First-principles data

monoclinic As₄BiPY₆ in C2/m, #12 by r2SCAN meta-GGA -> formation energy -1.70 eV per atom
Sc2Ag2Al in Cmmm by OFR2 (remark: doubtful: it includes the strain energy of another functional's geometry) -> formation energy -0.30 eV per atom
trigonal As₂Be₂LiNa in P3̄m1, #164 by HSE06 hybrid DFT -> formation energy -0.52 eV per atom
ScNiPt4 in Cmmm by r2SCAN meta-GGA -> formation energy -0.57 eV per atom